Computed values

According to r²SCAN+rVV10, Pt8PdCu2 (C2/m) has an energy of formation of -0.08 eV per atom. According to MS-PBEl, NiPt5GeSi2 (#5) has a density of states within about 0.4 eV of the Fermi level of 0.323 states/eV per atom.